DFT results

A Zr-for-Hf substitution (10-fold site) in monoclinic intermetallic Hf2PtGa2 (C2/m) (substituted fraction x = 1/12) was studied in SOGGA11 (remark: doubtful: it includes the strain energy of another functional's geometry), where its substitution energy equals -0.17 eV. the orthorhombic yttrium nickelate(100) surface (8.2 Å thin film) was studied in r2SCAN+rVV10, where its surface energy σ equals 1.76 J m⁻².